compound	symmetry	functional	result
SrZn₂Al₄	Cmmm	r2SCAN meta-GGA	density of states at the Fermi energy 0.29 per eV per atom
C₅H₁₂GaN	P2₁/c	r2SCAN+rVV10	VB1–VB2 splitting 0.29 eV